First-principles data

When Na$_{2}$AuP (Cmcm) is calculated with HSE06 hybrid DFT, the HSE06 integrated intensity of the strongest infrared band is 297 km/mol per formula unit, the total IR intensity per unit volume (HSE06) is 12.12 km/mol per Å³, the relative contribution of the most intense peak to the total infrared intensity at the HSE06 level is 28 % and the highest Γ-point phonon frequency without LO–TO splitting (HSE06) is 347 cm-1.
We ran HSE06 hybrid DFT on NaLa$_{3}$RuO$_{6}$ (R-3c) and found that its HSE06 integrated intensity of the strongest infrared band is 1681 km/mol per formula unit, its total IR intensity per unit volume (HSE06) is 56.55 km/mol per Å³, its relative contribution of the most intense peak to the total infrared intensity at the HSE06 level is 20 % and its highest Γ-point phonon frequency without LO–TO splitting (HSE06) is 565 cm-1.